According to HSE06, Au$_2$Ag$_8$InSb (No. 12) (remark: doubtful) has an electronic DOS in a window of about ±0.4 eV centered on the Fermi energy of 0.213 states/eV per atom.

At the PBEsol level, MnCu (No. 123) (remark: doubtful: it relaxed to a cell whose proportions differ from the given one's by over 8%) shows an electronic DOS in a window of about ±0.4 eV centered on the Fermi energy of 0.729 states/eV per atom, a highest phonon frequency at q = 0 for the cell used in the calculation of 274.2 cm-1 and a maximum spin magnetic moment on a single atom of 2.911 μB.

At the r²SCAN level, EuPdZnAl$_2$ (No. 42) shows an electronic DOS in a window of about ±0.4 eV centered on the Fermi energy of 1.494 states/eV per atom, a spin polarization ratio near the Fermi energy of 66.85 %, a highest phonon frequency at q = 0 for the cell used in the calculation of 315.7 cm-1 and a maximum spin magnetic moment on a single atom of 6.795 μB.

At the r²SCAN level, ordered TiNb$_{0.5}$Ta$_{1.5}$N$_3$ (No. 146) (constrained to the Ti$_2$NbMo$_3$N$_6$ lattice) shows an electronic DOS in a window of about ±0.4 eV centered on the Fermi energy of 0.358 states/eV per atom.

At the OFR2 level, NiAuIn$_4$ (No. 123) (remark: doubtful) shows an electronic DOS in a window of about ±0.4 eV centered on the Fermi energy of 0.403 states/eV per atom.

According to r2SCAN-L, TiV$_3$C$_4$ (No. 25) has an electronic DOS in a window of about ±0.4 eV centered on the Fermi energy of 0.618 states/eV per atom.

At the r²SCAN level, Pt$_9$MgAl$_2$ (No. 164) shows an electronic DOS in a window of about ±0.4 eV centered on the Fermi energy of 0.613 states/eV per atom, an arithmetic mean of the Voigt and Reuss shear moduli of 91.60 GPa, an aggregate Young's modulus Y (VRH) of 242.9 GPa, a C$_{11}$ of 369.5 GPa, a C$_{12}$ of 170.1 GPa and a C$_{13}$ of 156.1 GPa.

At the HSE06 level, hcp Re (P63/mmc) shows an electronic DOS in a window of about ±0.4 eV centered on the Fermi energy of 0.644 states/eV per atom.

At the HSE06 level, Sn$_5$MgS$_4$Te$_2$ (No. 156) (constrained to the Cd$_5$MgS$_4$Te$_2$ lattice) shows an electronic DOS in a window of about ±0.4 eV centered on the Fermi energy of 0.300 states/eV per atom.

According to HSE06, RuAl$_2$ (No. 123) has an electronic DOS in a window of about ±0.4 eV centered on the Fermi energy of 0.286 states/eV per atom and a highest phonon frequency at q = 0 for the cell used in the calculation of 411.3 cm-1.

According to PBEsol, TaNb$_3$Au (No. 8) has an electronic DOS in a window of about ±0.4 eV centered on the Fermi energy of 0.951 states/eV per atom, an arithmetic mean of the Voigt and Reuss shear moduli of 61.47 GPa, an aggregate Young's modulus Y (VRH) of 166.7 GPa, a highest phonon frequency at q = 0 for the cell used in the calculation of 225.3 cm-1, an alloy formation enthalpy from the I4/m parent compounds Ta$_4$Au and Nb$_4$Au of -0.241 meV per atom and a Poisson's ratio (Voigt–Reuss–Hill average) of 0.356.

At the PBEsol level, Ni$_2$PdPt$_3$Sb$_6$ (No. 148) shows an electronic DOS in a window of about ±0.4 eV centered on the Fermi energy of 0.521 states/eV per atom, an arithmetic mean of the Voigt and Reuss shear moduli of 37.16 GPa, an aggregate Young's modulus Y (VRH) of 101.9 GPa, a highest phonon frequency at q = 0 for the cell used in the calculation of 228.5 cm-1, an alloy formation enthalpy from the P$\bar{3}$m1 parent compounds NiPtSb$_2$ and PdPtSb$_2$ of 9.611 meV per atom and a Poisson's ratio (Voigt–Reuss–Hill average) of 0.371.

According to HSE06, Hf$_4$NbVC$_6$ (No. 12) has an electronic DOS in a window of about ±0.4 eV centered on the Fermi energy of 0.232 states/eV per atom.

According to r²SCAN, Ga$_5$B$_2$As$_4$Sb$_3$ (No. 160) has an electronic DOS in a window of about ±0.4 eV centered on the Fermi energy of 0.047 states/eV per atom.

At the LDA level, TaNb$_5$Cd$_3$Ag (No. 38) shows an electronic DOS in a window of about ±0.4 eV centered on the Fermi energy of 0.664 states/eV per atom.

At the r²SCAN level, ordered MnAl$_{0.75}$Ga$_{0.25}$Ge (No. 107) shows an electronic DOS in a window of about ±0.4 eV centered on the Fermi energy of 0.360 states/eV per atom, a spin polarization ratio near the Fermi energy of 31.70 % and a maximum spin magnetic moment on a single atom of 2.630 μB.